Simulation summary

When Ga12Mn (Im-3, No. 204) is calculated with r²SCAN (remark: doubtful), the ΔHf is 0.0 eV atom⁻¹.

When W3Hf3Ge2Si (P-62m, No. 189) is calculated with MACE-MPA-0 (machine-learned potential), the ΔHf is -0.5 eV atom⁻¹.

When ZrTiGe (I4/mmm, No. 139) is calculated with MACE-MPA-0 (machine-learned potential), the ΔHf is -0.5 eV atom⁻¹.

When Ca2Sr2BaO5 (C2/m, No. 12) is calculated with r2SCAN+D3(BJ) (remark: doubtful: it includes the strain energy of another functional's geometry), the ΔHf is -3.0 eV atom⁻¹.

When Ti6P (P-31m, No. 162) is calculated with GGA-PBEsol, the ΔHf is -0.2 eV atom⁻¹.

When MgCd2ZnTe4 (R3m) is calculated with WC, the ΔHf is -0.4 eV atom⁻¹.

When Mg2SrSi2O7 (Imm2, No. 44) is calculated with r2SCAN+D3(BJ) (remark: doubtful: it includes the strain energy of another functional's geometry), the ΔHf is -3.0 eV atom⁻¹.

We ran GGA-PBEsol on ScSbSe3 (P21/m, No. 11) and found that its ΔHf is -1.0 eV atom⁻¹.